Calculated properties

Q: What does LDA give for a N atom occupying an O lattice site (4-fold site) in NaBiZr2O6 in R3, #146 (1/18 substitution)?
A: The total spin moment ms of the cell is 1 μB and the largest atomic spin magnetic moment is 0.501 μB.